{"compound": "tetragonal MgZn₂BeO₄", "space_group": "I4̄2m", "method": "r²SCAN", "mean linear thermal expansion coefficient at room temperature within the full quasi-harmonic approximation (r2SCAN) [×10⁻⁶ K⁻¹]": 5.1, "fraction of the positive contribution to thermal expansion canceled by modes with negative Grüneisen parameters at room temperature (r2SCAN) [%]": 10}
{"compound": "rhombohedral CuGeAsTe", "space_group": "R3m", "method": "r2SCAN+rVV10", "mean linear thermal expansion coefficient at room temperature within the full quasi-harmonic approximation (r2SCAN) [×10⁻⁶ K⁻¹]": 8.1, "fraction of the positive contribution to thermal expansion canceled by modes with negative Grüneisen parameters at room temperature (r2SCAN) [%]": 15, "highest linear thermal expansivity over all directions at room temperature from r2SCAN [×10⁻⁶ K⁻¹]": 8.6, "lowest linear thermal expansion coefficient in any direction at room temperature (r2SCAN) [×10⁻⁶ K⁻¹]": 7.4, "linear CTE along the least expanding axis at room temperature calculated with r2SCAN including van der Waals interactions [×10⁻⁶ K⁻¹]": 7.4}
{"compound": "trigonal NaSrCu", "space_group": "P3̄m1", "method": "r²SCAN", "mean linear thermal expansion coefficient at room temperature within the full quasi-harmonic approximation (r2SCAN) [×10⁻⁶ K⁻¹]": 29.6, "fraction of the positive contribution to thermal expansion canceled by modes with negative Grüneisen parameters at room temperature (r2SCAN) [%]": 6, "Young's modulus × (r2SCAN average linear CTE at room temperature)² [J/(m³ K²)]": 10.9}
{"compound": "hexagonal Sc₂Cu₁₇", "space_group": "P6₃/mmc", "method": "r²SCAN", "mean linear thermal expansion coefficient at room temperature within the full quasi-harmonic approximation (r2SCAN) [×10⁻⁶ K⁻¹]": 16.2, "fraction of the positive contribution to thermal expansion canceled by modes with negative Grüneisen parameters at room temperature (r2SCAN) [%]": 0.00}
{"compound": "monoclinic HfZr₂C₂", "space_group": "C2/m", "method": "r²SCAN", "mean linear thermal expansion coefficient at room temperature within the full quasi-harmonic approximation (r2SCAN) [×10⁻⁶ K⁻¹]": 5.3, "fraction of the positive contribution to thermal expansion canceled by modes with negative Grüneisen parameters at room temperature (r2SCAN) [%]": 0.00}